Calculated properties

compound	space group	case	functional	empty surface state depth below EC [eV]	direction-averaged surface stress (tensile positive) [N/m]
WO(PO4)	Pna21	(010) surface, ending in O2P over O	r²SCAN+U	0.21	2.2